Computed values

At the r2SCAN level, the recoil ejection of SiCl from the surface of initially bare Si(100), with buckled dimers (p(2×2)), then modified (added Cl: 1.7 per nm²) (kick along the outward normal to the group SiCl as a whole, which has 3 Si-Si bonds to the surface and whose Si lies 1.93 Å below the highest atom, 1.18 nm² cell at 0 K) shows a mean length of its Si-Si bonds to the surface (before the kick) of 2.38 Å, a Si-Cl bond length within the group (before the kick) of 2.07 Å and a pre-recoil total Bader charge of the fragment of 0.00 e.